Simulation summary

LiCl (lithium chloride) [F-43m], (1 1 0) surface plane
functional: r2SCAN
ionisation potential (IP) with the slab's exchange-correlation functional: 7.98 eV
χ (same functional as the slab calculation): 1.27 eV